DFT results

| Compound | Symmetry | Case | Method | Result |
|---|---|---|---|---|
| Al2 Hf3 | No. 136 | - | PBEsol | formation energy -0.33 eV per atom |
| SrAg2GeS4 | Pmn21 | (110) surface, 10.6 Å film | HSE06 | mean distance to the nearest neighbour 2.361 Å; distance between the film's outermost nuclei 9.742 Å; shortest distance between two atoms 2.175 Å |
| (100)-oriented Co3 Ge1 Ni1 Si1 surface | No. 31 | 5.5 Å film | r2SCAN | density of states within about 0.2 eV of the Fermi level 0.514 states/eV per atom; spin polarisation near the Fermi level -14.67 %; largest spin moment on one atom 1.805 μB |
| K1 Nb1 O3 | No. 99 | point defect Br_O (next to 1 Nb), 1 in 18 | HSE06 | calculated widest gap near the Fermi level 2.924 eV; calculated gap between filled and empty levels 0.000 eV |
| Hg2 Se1 Te5 Zn4 | No. 8 | point defect Cd_Hg (next to 2 Se and 2 Te), 1 in 6 | PBEsol | substitution energy -0.59 eV |
| Bi2 Ni3 Te2 | No. 12 | - | HISS | calculated band gap 0.00 eV |
| Hf1 La2 Mg1 O6 | - | film, in (11-20) orientation,, about 11 Å thick | r2SCAN | electron affinity 1.74 eV |
| S5 Te1 Zr3 | No. 157 | atomically thin sheet, 2 layers | r2SCAN+D3(BJ) | calculated band gap 1.06 eV |